First-principles data

DFT-PBE run on HfNbCN (R3m) finished: average DOS within approximately ±0.4 eV of the Fermi level = 0.331 states/eV per atom
PBE+D3(BJ) run on InGaS2, ultrathin sheet, 2L, θ = 180°, S-over-hollow registry finished: calculated VBM–CBM gap = 1.46 eV